Computed values

Calculations on the reaction Ti(CH3CH(CH3)O)4(g) + 2 SiH3CH3(g) → TiSi2(s) + 4 CH3C(CH3)O(g) + 4 H2(g) + 2 CH4(g) with optB88-vdW//rev-vdW-DF2 (remark: this method missed its lab check, putting depositions too far uphill) yield a ΔE_rxn (electronic) of 5.27 eV, a reaction free energy at 200 °C with each gas at 1 bar of -0.03 eV, a reaction free energy at 300 °C with each gas at 1 bar of -0.99 eV and a reaction free energy at 400 °C with each gas at 1 bar of -1.95 eV.
Calculations on the Co_Ti defect in anatase titanium dioxide (N↑ − N↓ equivalent to 1 μB at q = 0 and 2 μB at q = -1, higher-lying local minimum at q = -1) with DFT (r2SCAN) (remark: the same atoms are lower as another defect; a lower electronic state was found; this method missed its lab check) yield a (0/-) acceptor level above the valence band of 1.37 eV and a (0/-) acceptor level below the conduction band of 1.16 eV.
With r2SCAN-D4//ωB97X-D3(BJ), we obtain for gaseous Ir(NH2)F5 (remark: the doublet is spin-contaminated, so the true gap may be twice this; strong spin-orbit coupling is left out) an energy of the doublet relative to the quartet of 20.1 kJ/mol.
With hybrid DFT (HSE06), we obtain for the Mn_B defect in c-boron nitride (spin magnetic moments of 4 and 5 μB in charge states 0 and -1, respectively) a configuration-coordinate difference ΔQ between the q = 0 and q = -1 equilibrium geometries of 0.64 amu^½ Å and a largest atom displacement on changing charge state, 0/-1 of 0.07 Å.
With PBE0-D3(BJ)//ωB97X-D3(BJ), we obtain for the gas-phase dissociative electron attachment e⁻ + SeH(OSiMe3) → Se(OSiMe3) + H⁻ (remark: not checked against measurements) a thermodynamic energy threshold E_thr at 0 K of 2.30 eV.
With optB88-vdW//rev-vdW-DF2, we obtain for SiH2Cl2 adsorbed on the Si-terminated Mo3Si(110) surface pre-covered by 7.4 Br nm⁻² (in-plane cell area 1.35 nm²) (remark: the same calculation in rev-vdW-DF2 missed its lab check on clean surfaces; an adsorbed state may be short-lived; it binds differently on the clean surface) a coverage-induced change in adsorption energy from the clean surface (positive if weaker) of 1.02 eV.
Calculations on the protolytic elimination of HF from Ti(OH)F3 + H2O to form Ti(OH)2F2 in the gas phase with PW6B95-D3(BJ)//ωB97X-D3(BJ) (remark: the same calculation in ωB97M-V missed its lab check on transition metals' reaction enthalpies) yield an enthalpy change from reactants to products at 298 K of 42.3 kJ/mol.
Calculations on an N atom (in a molecule with no bond to the surface; bonded to C and N; accepting an H bond from O) of intact adsorbed 1,2,4-triazole on α-cristobalite SiO2 (101) with a trimethylsiloxy grafting density of 2.4 nm⁻² and a surface OH density of 2.4 nm⁻² (surface coverage 0.61 nm⁻²) with r2SCAN ΔSCF on r2SCAN+rVV10 geometries (remark: not checked against measurements; one of several forms of this termination) yield a core-level N 1s binding-energy shift (relative to N bonded to C and N in gaseous triazole) of -0.89 eV, an initial-state part of the N 1s shift (relative to N bonded to C and N in gaseous triazole) of 0.24 eV and a final-state (screening) part of the N 1s shift (relative to N bonded to C and N in gaseous triazole) of -1.13 eV.
With hybrid DFT (HSE06), we obtain for a substitutional vanadium impurity at the Ga site in β-gallium(III) oxide [C2/m] (charge 0, spin 1, on the Ga site with 6 O at a mean 2.00 Å, about Cs symmetry, nucleus: V with 6 O at 1.95 to 2.09 Å, part of the defect and with the most spin) a net unpaired spin inside the atomic Voronoi polyhedron of 1.859 electrons, a site-projected net spin of s character (PAW sphere) of 0.011 electrons, a p contribution to the site's PAW-sphere spin magnetisation of 0.014 electrons and a d contribution to the site's PAW-sphere spin magnetisation of 1.830 electrons.
Calculations on the elementary step Si2H6* → SiH3SiH2* + H* on NiSi(111) (Ni/Si termination, PF3 precoverage 2.6 nm⁻²) (in-plane cell area 1.16 nm²) with harmonic transition-state theory on optB88-vdW//rev-vdW-DF2 (remark: the same calculation in rev-vdW-DF2 missed its lab check on clean surfaces' barriers; the layer rearranges into a higher form than its reference, and a lower one may exist) yield a log10 of the forward rate coefficient in s⁻¹ at 200 °C of 6.4, a log10 of the forward rate coefficient in s⁻¹ at 300 °C of 7.4, a log10 of the forward rate coefficient in s⁻¹ at 400 °C of 8.0 and a log10 of the reverse rate constant in s⁻¹ at 300 °C, per site at unit coverages of -2.0.
With LAK on r2SCAN geometries, we obtain for Si-site-doped SiGe (F-43m) with 3.7×10²⁰ Cd atoms per cm³ (1.56% of that sublattice) (ordered alloy supercell, periodic charge-neutral doping, pristine r2SCAN lattice constants, SOC not included) (remark: not checked against measurements; its carriers are neither clearly free nor bound; the valence band edge is ill-defined) a shift of the lowest minority-spin VBM-derived level upon doping of -0.195 eV, a spectral weight of the lowest-lying minority-spin level derived from the valence-band edge of 59 %, an energy of the second-lowest minority-spin VBM-derived level relative to the undoped VBM of 0.456 eV and a 2nd-lowest Ev sublevel spectral weight (minority spin) of 39 %.
Calculations on the Al_Mg–Vac_Mg center in MgO (magnesium oxide) (ground-state configuration in each charge state) with DD-r2SCAN (remark: not checked against measurements) yield a ΔV_rel (q = -1, EF = EV) of -2.2 Å³, a relaxation volume (charge state -1, electron reservoir at the CBM) of -12.5 Å³, a biaxial strain coefficient of the defect formation energy ((001) plane, tensile positive), lowest value over all orientations, charge state -1, Fermi energy at the valence-band edge of 29 meV/%, a biaxial strain coefficient of the defect formation energy ((001) plane, tensile positive), highest value over all orientations, charge state -1, Fermi energy at the valence-band edge of 45 meV/%, a strain derivative of the defect formation energy for uniaxial stress along [110] (tensile strain positive), charge state -1, EF at the VBM, minimum over defect orientations of 6 meV/% and a formation energy change per unit tensile strain under [110] uniaxial stress, highest value over orientations, q = -1, EF at the valence band maximum of 36 meV/%.
Calculations on a Zn atom (bonded to 4 O; 3.90 Å from the defect) (the lower in coupling of 2 such) at an O vacancy (charge 0; the missing O was bonded to 1 Ga and 3 Zn; nearest metals Zn at 1.4 Å, Zn at 1.8 Å, Zn at 2.1 Å, Ga at 2.2 Å and Ga at 3.5 Å) in a-Ga-Zn-O (cation ratio Ga:Zn = 1:1) with DFT (r2SCAN) (remark: such values missed their lab check; a learned potential made the glass) yield a QCC C_Q for Zn-67 of 23.0 MHz and an EFG asymmetry parameter η of 0.39.
With RPBE ΔSCF on r2SCAN+rVV10 geometries, we obtain for a C atom (bonded to 3 H and C, and to Mo of the surface) of intact adsorbed Ta(NtBu)(NEt2)3 on Mo(110) (clean surface) (surface coverage 0.65 nm⁻²) (remark: its lab check passed, but had no case like this) a C 1s binding energy (referenced to the Fermi level, calibrated to one measured line) of 284.58 eV.
Calculations on HCOOH* → HCO* + OH* on the Ru(10-15) surface with 1.8 PhEt nm⁻² preadsorbed (1.69 nm² cell, PhEt: ethylbenzene) with RPBE//rev-vdW-DF2 (remark: any barrier to entering the layer is left out) yield an ETS relative to the gas-phase reactant of 0.23 eV.
With r2SCAN ΔSCF on r2SCAN+rVV10 geometries, we obtain for a V atom (in C6H14O3V; bonded to 3 O, and to Si of the surface) of the adsorbed product of the step Si-H* + VO(OiPr)3 → Si-VO(OiPr)2* + iPrOH on Si(100)-(2×1), with one H on each dimer atom (coverage 0.85 per nm²) (remark: its lab check passed, but had no case like this; its calibration, in a metal, may not carry over; the product may have lower forms; less sure, as electrons probably drifted into a level that the hole pulls down; less sure for a transition metal in a compound) a V 2p3/2 core-level binding energy (CLBE, from the surface's pre-adsorption vacuum level, aligned to one measured peak) of 520.23 eV.